DFT (PBEsol) run on In2Te5 [I4/m] (remark: doubtful) finished: mean high-frequency relative permittivity = 16.23, long-wavelength index of refraction (isotropic average) = 4.028
DFT (PBEsol) run on AlGa6YN8 [P-42m] finished: effective mass of electrons = 0.20 m_e
mBJ run on BaCaAs2 [P-6m2], +2% uniaxial strain along [1-100], other dimensions held finished: calculated minimum direct energy gap = 1.111 eV
DFT (PBEsol) run on MgSr2N6C6O6 [R-3] (remark: without LO-TO splitting) finished: highest optical phonon frequency at Γ = 1555 1/cm
LDA (VWN) run on YFe2Si2 [I4/mmm] finished: DOS near EF (about ±0.2 eV) = 0.861 states/eV per atom
SevenNet-l3i5 (machine-learned potential) run on Sn2GeC9 [P3m1] finished: cell volume per atom = 10.1 A^3/atom
PET-MAD-S 1.6 (machine-learned potential) run on Al4CuPtY2 [Amm2] finished: enthalpy of formation = -0.79 eV/atom
DFT (PBEsol) run on InZrY2O [P4/mmm] (remark: without LO-TO splitting) finished: highest optical phonon frequency at Γ = 462 1/cm
TM run on PtNbTa2S8 [Pmm2] finished: DOS near EF (about ±0.4 eV) = 0.530 states/eV per atom
DFT-LDA run on LaSe2 [C2/m] finished: enthalpy of formation = -1.69 eV/atom
HSE06 hybrid DFT run on AlCoMn2 [F-43m], +0.5% strain applied along the [001] axis finished: highest spin moment of any atom = 3.752 Bohr magnetons, strain-induced change in total energy = 0.087 meV atom⁻¹, σ_uniaxial (tensile > 0) = 0.515 GPa
DFT (PBEsol) run on Co2GeS4 [I-42m], in the Mn2GeS4 lattice finished: mean NN distance = 2.218 Å, average distance from the Co site to its 4 nearest neighbors = 2.202 Å